{"formula": "SiO2 on Si0.5Ge0.5(001) strained to Si", "case": "Si dangling bond (backed by two Si and one Ge, a centre of the Pb family) near the interface, 0.9 Å into the Si0.5Ge0.5 from interface 1, total charge 0, reaction: Si-H + HF → Si-F + H2", "xc": "RPBE", "remark": "one path at one site in one model; not checked against measurements", "initial-state energy E_IS referenced to the isolated neutral passivated dangling bond and HF(g) [eV]": 0.15, "TS energy vs. isolated neutral passivated site + HF(g) [eV]": 1.54, "ΔE_rxn (separated reactants → separated products) [eV]": -0.77}
{"formula": "a Ge dangling bond (backed by two Si and one Ge) near the interface of SiO2 on relaxed Si0.25Ge0.75(001)", "case": "0.9 Å into the Si0.25Ge0.75 from interface 1, total charge 0, reaction: Ge-H + HF → Ge-F + H2", "xc": "RPBE", "remark": "one path at one site in one model; an end point may not be fully relaxed; not checked against measurements", "initial-state energy E_IS referenced to the isolated neutral passivated dangling bond and HF(g) [eV]": 0.15, "TS energy vs. isolated neutral passivated site + HF(g) [eV]": 1.84, "ΔE of the final state (reference: passivated site alone at q = 0 and free HF) [eV]": 0.96, "ΔE_rxn (separated reactants → separated products) [eV]": -0.24}